First-principles data

Compound; Case; Functional; Closest bonding distance of adsorbate N to surface Cu [angstrom]; Largest adsorption-induced change in W-N bond length [angstrom]; Largest adsorption-induced change in C-N bond length [angstrom]; Largest adsorption-induced change in C-H bond length [angstrom]
W(NtBu)2(NMe2)2 adsorbed on bare Cu(111); undissociated, 0.67 molecules/nm²; r2SCAN+rVV10; 2.10; 0.094; 0.032; 0.012